lithium cobalt silicate (Li2CoSiO4) [Pm, monoclinic]
functional: r2SCAN+U
formation energy from the elements: -2.43 eV atom⁻¹

CaP4 [P21/c, monoclinic]
functional: DFT-r2SCAN
formation energy from the elements: -0.60 eV atom⁻¹

FeMoO(PO4) [P4122]
functional: r2SCAN+U
formation energy from the elements: -2.15 eV atom⁻¹

Y2Co3Ru3B4 [P2/m]
functional: DFT-r2SCAN
formation energy from the elements: -0.46 eV atom⁻¹